Task: estimate the PBEsol on r2SCAN geometries result for Ta migration by the vacancy mechanism in OsAl (space group Pm-3m) (starting from Ta on Os's site and a vacancy of Os, whose lowest pair has Ta moved to Al's site) (remark: not checked against measurements; the host rearranges differently round the pair and the lone vacancy).
Answer: solute-vacancy binding energy (positive if they attract) 0.92 eV